Ge$_2$SbTl (I-42d) by DFT (PBEsol) (remark: without LO-TO splitting) => highest phonon wavenumber at q = 0 (without LO–TO splitting) 201 cm^-1